{"compound": "La2FeIn", "space_group": "P4/mmm", "method": "PET-OMat-S (machine-learned potential)", "remark": "doubtful: it relaxed to a cell whose proportions differ from the given one's by over 8%", "formation energy [eV/atom]": -0.09}
{"compound": "PtMoSe4", "space_group": "C2/m", "method": "rev-vdW-DF2", "lowest optical phonon at the zone centre (negative if imaginary) [cm⁻¹]": -59.78}
{"compound": "α-SnSe", "space_group": "Pnma", "system": "+1.2% [100]/[010] shear strain", "method": "r2SCAN+rVV10", "mean electron effective mass [m_e]": 0.21}
{"compound": "Ag7AuGa2Sb", "space_group": "Cm", "method": "MACE-MPA-0 (machine-learned potential)", "formation energy [eV/atom]": -0.02}
{"compound": "La2P", "space_group": "I4/mmm", "method": "DFT-r2SCAN", "density of states within about 0.2 eV of the Fermi level [states/eV per atom]": 1.185}
{"compound": "Ag3AsSSe3", "space_group": "Cm", "method": "DFT-r2SCAN", "remark": "doubtful: the gap is so narrow that the bands may be inverted", "mean electron effective mass [m_e]": 0.11}
{"compound": "CuMoO4", "space_group": "P4/nbm", "method": "DFT-PBEsol", "net magnetic moment [μB/atom]": 0.16}
{"compound": "Sr2AgHgBi2", "space_group": "P3m1", "system": "biaxial ε_∥ = +1.5%, (0001) plane", "method": "DFT-PBEsol", "volume [Å³/atom]": 30.3}
{"compound": "IrSi2", "space_group": "C2/m", "method": "DFT-r2SCAN", "mean distance from the Si site to its first shell of neighbours [Å]": 2.563}
{"compound": "Ba2GeSe4", "space_group": "P21/m", "system": "under biaxial strain of +3% in the (100) plane, other dimensions fixed", "method": "DFT-r2SCAN", "remark": "doubtful", "energy relative to the unstrained cell [meV/atom]": 10.60}
{"compound": "YScAu2Cd2", "space_group": "P4/mmm", "system": "under biaxial strain of +3% in the (110) plane, other dimensions fixed", "method": "vdW-DF3-opt1", "density of states within about 0.2 eV of the Fermi level [states/eV per atom]": 0.529}
{"compound": "Zr3AlN", "space_group": "Cmcm", "system": "[010] axis strained uniaxially by +2%", "method": "DFT-r2SCAN", "longest distance from N to its first shell of neighbours [Å]": 2.299, "mean transverse strain [%]": -0.504}